Simulation summary

compound, space group, case, theory, surface energy σ [J m-2]
Mn3Fe13, Amm2, (111) surface, DFT-r2SCAN, 2.25
ordered In₀.₅Al₀.₅Bi (112), P4̄m2, -, r²SCAN+rVV10, 0.49
Sc₂NbB₆ (213̄1), P6/mmm, -, DFT-r2SCAN, 3.09
Mg₃Rh₄As (100), I4/mmm, -, DFT-r2SCAN, 1.56
Fe₁₃Ni₃ (031), Amm2, -, DFT-r2SCAN, 2.59
Zr₄RuTe₄ (110), I4/m, -, DFT-r2SCAN, 0.36
Y₂In (112̄0), P6₃/mmc, -, DFT-r2SCAN, 0.94
TbDy2Pd, Pnma, (021) surface, DFT-PBEsol, 1.18
CsSrH₃ (110), Pm3̄m, -, r²SCAN+rVV10, 0.50
Ir₂Si (012), Pnma, -, DFT-r2SCAN, 2.25
Ac₃AlSe₆ (221), Cmc2₁, -, r²SCAN+rVV10, 0.61
HfCuGeAs (113), P4/nmm, -, DFT-r2SCAN, 1.36
KAgS (100), Pnma, -, DFT-r2SCAN, 0.19
Y₃MnCo₈ (101̄4), R3m, -, DFT-r2SCAN, 1.76
Na₃W₂N₅ (120), I4₁, -, DFT-r2SCAN, 1.11
Nd₂Nb₃Si₄ (100), P2₁/c, -, DFT-r2SCAN, 1.39